We ran HSE06 on r²SCAN+rVV10 geometries on SrTiO3 in its perovskite form ((001) film clamped to the lattice of SrMoO3, space group Ima2) (remark: not checked against measurements) and found that its calculated electronic band gap is 3.72 eV.
We ran BEEF-vdW on rescaled rev-vdW-DF2 geometries on atomic C on the Si-terminated tetragonal WSi2(112) surface (1.2 C atoms/nm², most stable site) (remark: the same calculation in rev-vdW-DF2 missed its lab check on pure metals) and found that its reaction energy ΔE for CH4(g) + * → C* + 2 H2(g) (negative if exothermic) is 2.17 eV.
We ran rev-vdW-DF2 on an α-In2Se3/α-In2Se3 bilayer (top layer fourfold side down, bottom layer fourfold side up) undergoing interlayer translation from AcBbA BcCaB to AcBbA CaAbC (εxx = εyy = -2%, atomic planes listed from the bottom, A/B/C for anions and a/b/c for cations) (remark: not checked against measurements; a layer's own planes slip at some shifts, so it may keep its form only by symmetry; sensitive to the choice of valence shells) and found that its shear domain wall energy (Frenkel-Kontorova model) is 0.597 eV/nm, its EDW (tensile wall, FK model) is 1.123 eV/nm and its FK-model width of a tensile domain boundary is 6.82 nm.
We ran r²SCAN+rVV10 on the reaction Si-H* + TiBr4 → Si-TiBr3* + HBr on H-capped silicon (100)-(2×1) surface, one H on each atom of the dimers (1.18 nm² surface unit cell) (remark: this method missed its lab check on barriers) and found that its activation barrier from the adsorbed state is 1.62 eV and its transition-state energy relative to the separated reactants is 1.23 eV.
When NiAl (CsCl structure) Σ3 (112)[1-10] STGB containing P substituted for Al (with 2.49 solute atoms per square nanometre) is calculated with PBEsol + Landauer transport (remark: the same calculation in r2SCAN missed its lab check on pure metals' clean boundaries; may not be converged), the ΔRA relative to the clean boundary is 0.135 fΩ m², the RA product is 0.415 fΩ m², the R̄ is 30.4 % and the Landauer conductance per unit area is 0.7312 ×10¹⁵ S/m².
We ran transition-state theory on rev-vdW-DF2//r²SCAN+rVV10 on the reaction O-H* + Ru(EtCp)2 → O-Ru(EtCp)* + EtCpH (Ru(EtCp)2 = bis(ethylcyclopentadienyl)ruthenium) on amorphous Ta2O5 with 4.7 OH per nm² (1.27 nm² cell, gas at 10 Pa) (remark: not checked against measurements; one patch of a glass that a learned potential made; the slab has a lower form) and found that its Arrhenius activation energy for desorption of the gaseous product at 250 °C is 0.76 eV and its lg(k_des/s⁻¹) for gaseous product desorption, T = 250 °C is 12.3.
We ran LAK on r²SCAN geometries on an In atom (bonded to 5 O; to 6 O without the defect; 2.42 Å from the defect) at an O vacancy (charge +2; the missing O was bonded to 3 In and 1 Zn; nearest metals In at 2.2 Å, In at 2.2 Å, In at 2.4 Å, Zn at 2.9 Å and In at 3.6 Å) in amorphous In-Ga-Zn-O (In:Ga:Zn = 2:1:1) (remark: such values missed their lab check, which had only other elements; a learned potential made the glass; includes a lasting rearrangement of the glass) and found that its ¹¹⁵In quadrupolar coupling constant C_Q is 317 MHz.
When a Zn atom (bonded to 4 O at 1.92 to 2.14 Å) in low-density amorphous structure of InGaZnO4 at 5.24 grams per cubic centimetre (quenched sample no. 2, free of defects) is calculated with LAK on r²SCAN geometries (remark: such values missed their lab check; a learned potential made the glass; the sign means little, as η is near 1), the ⁶⁷Zn C_Q is 24.7 MHz.
We ran HSE on Na and Al co-doped wurtzite ZnO (8.33% and 8.33% of cation sites, respectively) (cell and ions relaxed to zero stress, single Zn40Na4Al4O48 SQS cell) (remark: not checked against measurements) and found that its electromechanical coupling coefficient k_t² is 7.6 %.
We ran harmonic transition-state theory on r²SCAN+rVV10//rev-vdW-DF2 on the H-transfer step from adsorbed CH3O to the Ir(211) surface, CH3O* → HCHO* + H* (remark: the same calculation in rev-vdW-DF2 missed its lab check on barriers) and found that its log₁₀ of the forward rate constant kf (s⁻¹) at 200 °C is 9.7, its log₁₀ of the forward rate constant kf (s⁻¹) at 300 °C is 10.3, its log₁₀ of the forward rate constant kf (s⁻¹) at 400 °C is 10.6 and its common logarithm of the rate constant of the back reaction in s⁻¹ per site, at 300 °C and unit coverages is 4.4.
We ran transition-state theory on optB88-vdW//r²SCAN+rVV10 on the reaction Mo(PhEt)2 → Mo(PhEt)* + PhEt* (Mo(PhEt)2 = bis(ethylbenzene)molybdenum) at a full inhibitor layer of butanal (bound by butanal → C4H7O* + ½ H2; 5.9 per nm²) on pristine Mo(110) (1.54 nm² surface unit cell, gas-phase pressure of 10 Pa) (remark: not checked against measurements; a surface atom is drawn up, over an unknown barrier; from a constrained structure, not a true saddle; with estimated vibrations) and found that its log10 k_fwd (k_fwd in s⁻¹, adsorbed reactant) at 250 °C is -66.9.
We ran r²SCAN-D4//ωB97X-D3(BJ) on the gas-phase dissociative ionization e⁻ + Mo(NtBu)Br2 → Mo(NtBu)Br + Br⁺ + 2 e⁻ (remark: not checked against measurements) and found that its thermochemical threshold Eth(0 K) is 15.51 eV.
When a two-atom system of uncharged N and Sr in free space (lowest electronic state found, classical scattering, repulsive part of the potential, vs. center-of-mass energy) is calculated with scalar-relativistic CCSD(T) (remark: not checked against measurements; less sure, as one determinant describes the pair poorly), the σm at 100 eV is 2.59 Å², the σm at 300 eV is 1.53 Å², the σm at 1000 eV is 0.715 Å² and the σm at 3000 eV is 0.313 Å².
We ran r²SCAN with HSE06 band edges on interstitial Li in wurtzite ZnO [P63mc] (remark: a lower state may be missing) and found that its most positive stable charge state is 1 e and its minimum stable charge state is 0.00 e.
When AlCl3(ads) on Rh(211) is calculated with detailed balance with unit sticking on optB88-vdW//rev-vdW-DF2 (remark: the same calculation in rev-vdW-DF2 missed its lab check on binding energies; some starts fell apart, so it may be short-lived), the log10 k_des (s⁻¹) at 200 °C is -14.0, the log10 k_des (s⁻¹) at 300 °C is -8.7 and the log10 k_des (s⁻¹) at 400 °C is -5.1.
When an O atom (bonded to 2 In, 1 Ga and 1 Zn; 2.89 Å from the defect) at interstitial H (charge +1; as a hydroxyl; nearest metals In at 2.6 Å, Zn at 2.7 Å, In at 2.7 Å, Ga at 2.7 Å and In at 2.8 Å) in amorphous In-Ga-Zn oxide (In:Ga:Zn = 3:1:1) is calculated with HSE06 on r²SCAN geometries (remark: such values missed their lab check; a learned potential made the glass; the sign means little, as η is near 1), the ¹⁷O quadrupole coupling constant (C_Q) is 2.51 MHz.
When a Ga atom (neighbours O at 1.87, 1.97, 2.03 and 2.10 Å; H at 1.55 Å; nearest metal Ga at 2.78 Å; 1.55 Å from the defect) at interstitial H (charge -1; as H on metal; nearest metals Ga at 1.5 Å, Ga at 2.2 Å, Ga at 2.8 Å, Ga at 3.1 Å and Ga at 3.7 Å) in amorphous indium gallium oxide with an atomic In:Ga ratio of 1:2 is calculated with LAK on r²SCAN geometries (remark: such values missed their lab check; a learned potential made the glass; usually not the lowest form at this charge; includes a lasting rearrangement of the glass), the ⁷¹Ga C_Q is -29.6 MHz and the quadrupolar asymmetry parameter ηQ is 0.23.
We ran HSE06 (partly with r²SCAN force constants) + T-matrix and Boltzmann transport on a P atom occupying a Hf lattice site in m-HfO2 (1E20 defects/cm3 of charge -1, P relaxes away from the ideal site, no phonon scattering by carriers, direction-averaged) (remark: the same calculation in r2SCAN missed its lab check on dopants that give free carriers; the host's anharmonic force constants fit less well than usual) and found that its κ_lat at 300 K with the defects modeled as pure mass disorder is 12.3 W/(m K).
When the gas-phase reaction PH2F → PH + HF is calculated with PBE0-D3(BJ), the imaginary frequency of the transition state (absolute value) is 1163 cm-1, the r‡(P···H), breaking is 1.689 Å, the r‡(P···F), breaking is 2.041 Å and the internuclear distance of the partially formed F-H bond in the activated complex is 1.082 Å.
When an unsupported (101) nanosheet comprising 6 cationic layers of t-HfO2 (P42/nmc) (indexed on a 3.6 × 3.6 × 5.2 Å cell, bare, doped with 1 Ce for Hf per 45 Å² cell, dopants in the second cation layer) is calculated with LDA on r²SCAN+rVV10 geometries (remark: not checked against measurements; the doped film is only metastable), the solution energy (taking up fluorite CeO2 and giving off monoclinic HfO2) is 0.298 eV per Ce and the change in E_vac(dopant side) − E_vac(far side) due to doping is -0.01 eV.
We ran B2GP-PLYP-D3(BJ)//ωB97X-D3(BJ) on the reaction InCl2(OCH2CF3)(g) + e⁻ → InCl(OCH2CF3)(g) + Cl⁻(g) (remark: not checked against measurements) and found that its thermochemical threshold Eth(0 K) is 0.18 eV.
When dissociation of adsorbed Si2H6 into SiH3SiH2* and H* on Si-terminated TaSi2(10-12) is calculated with harmonic transition-state theory on r²SCAN+rVV10//rev-vdW-DF2 (remark: the same calculation in rev-vdW-DF2 missed its lab check on barriers; it probably has a faster way to split; the saddle is mainly another motion than the bond's breaking; further bonds break past the saddle), the common logarithm of the rate constant of the back reaction in s⁻¹ per site, at 300 °C and unit coverages is 6.9 and the log10 γ at 300 °C, γ = reaction probability per gas-surface collision is 0.0.
We ran transition-state theory on ωB97M-V//PBE0-D3(BJ) on the gas-phase reaction PH2(NEtMe) → PH + HNEtMe (remark: not checked against measurements; the saddle lies below the separated products; the products need a change of spin) and found that its log10 of the first-order rate coefficient at the high-pressure limit, in s⁻¹, at 200 °C is -10.9, its log10 of the first-order rate coefficient at the high-pressure limit, in s⁻¹, at 300 °C is -6.7 and its log10 of the first-order rate coefficient at the high-pressure limit, in s⁻¹, at 400 °C is -3.7.
We ran ωB97X-D3(BJ) on gaseous ZrEtCl2⁻ (singlet, rearranged, anion of: dichloro(ethyl)zirconium) (remark: a ground state's spin is unsure) and found that its ZPVE is 1.751 eV.
When an extra Al atom in amorphous SiOₓ with x = 1.5 (charge 0, mean over cells' lowest sites) is calculated with PBEsol on r²SCAN geometries (remark: not checked against measurements; the glass is a bond-switching model), the solution energy with bulk aluminum as the reference state is 1.58 eV and the solution energy relative to a free Al atom is -2.23 eV.
When the reaction Si2H6 → SiH2(SiH3)* + H* (opening one of the surface's Si-Ge bonds) on 2×1 reconstruction of the Si0.5Ge0.5 (100) surface terminated with one hydrogen per dimerized atom (1.22 nm² surface unit cell, gas-phase pressure of 10 Pa) is calculated with transition-state theory on optB88-vdW//r²SCAN+rVV10 (remark: r2SCAN+rVV10 missed its lab check on sticking probabilities; one random arrangement of the alloy; with estimated vibrations), the Ea(from adsorbed state, 250 °C) in the Arrhenius rate law is 1.86 eV, the log10 k_fwd (k_fwd in s⁻¹, adsorbed reactant) at 250 °C is -5.1, the common logarithm of the rate coefficient for the reverse process (per second) at 250 °C is -5.5 and the log10 of the reactive sticking probability at 250 °C is -17.3.
We ran scalar-relativistic Hartree-Fock on a two-atom system of uncharged N and Ne in free space (for the lowest-energy unrestricted determinant found) (remark: unlike r2SCAN's) and found that its twice the total spin projection (2S_z) at 0.7 Å is 3.
We ran rev-vdW-DF2 on the H-transfer step from adsorbed SiH2Cl to the Ru(0001) surface, SiH2Cl* → SiHCl* + H* and found that its d(Si–H) at the transition state for the bond being cleaved is 2.21 Å, its imaginary frequency of the transition state (magnitude, rigid slab) is 344 cm-1, its total net Bader charge of the adsorbed species in the TS geometry is 0.11 e and its zero-point vibrational energy correction to the forward reaction barrier is -0.01 eV.
We ran r²SCAN on an O atom (bonded to 4 In; to 3 In without the defect; 3.02 Å from the defect) at an O vacancy holding one H (charge -1; as H on metal; the missing O was bonded to 3 In and 1 Ga; nearest metals Ga at 1.7 Å, In at 1.8 Å, In at 2.5 Å, Ga at 3.6 Å and Ga at 3.7 Å) in amorphous In-Ga oxide (In:Ga = 1:1) (remark: such values missed their lab check; a learned potential made the glass; metals trap two of the electrons, and in HSE06 such forms are almost never as stable as charge +1) and found that its ¹⁷O quadrupole coupling constant (C_Q) is -3.29 MHz and its quadrupolar asymmetry parameter ηQ is 0.49.
We ran r²SCAN+rVV10 on the reaction [CH3O3S]* + MoCl5 → Cl* + [CH3O3S]MoCl4 at a full inhibitor layer of methanesulfonic acid (bound by MeSO3H + NH2* → CH3SO3* + NH3; 3.4 per nm²) on amorphous Si3N4, surface groups: 4.3 NH2/nm² + 4.3 NH/nm² (1.16 nm² surface unit cell) (remark: one patch of a glass that a learned potential made; the slab has a lower form) and found that its Bader partial charge on the reacting Si atom in the transition-state structure is 3.11 e, its Bader partial charge on the reacting O atom in the transition-state structure is -1.49 e, its Bader partial charge on the reacting Mo atom in the transition-state structure is 2.16 e and its Bader partial charge on the reacting Cl atom in the transition-state structure is -0.57 e.
When Pt-site Mg at the (111) ISF in Pt [Fm-3m, No. 225] is calculated with PBEsol on r²SCAN geometries (remark: not checked against measurements), the segregation energy at the site closest to the fault plane (negative = bound) is -0.042 eV and the E_seg at the most stable site near the fault, negative for binding is -0.072 eV.
We ran HSE on an In atom occupying a Hf lattice site in HfZrO4 [Cmmm, No. 65] (μi = μi(pure element) for every species) (remark: a lower state may be missing; a hybrid suits this metal reservoir poorly; not checked against measurements) and found that its defect formation energy at mid-gap is 6.26 eV, its thermodynamically stable charge state at EF = E_VBM + Eg/2 is -1 e, its E_f(q = +1, EF = E_VBM) is 8.31 eV, its E_f(q = 0, EF = E_VBM) is 8.51 eV and its E_f(q = -1, EF = E_VBM) is 8.92 eV.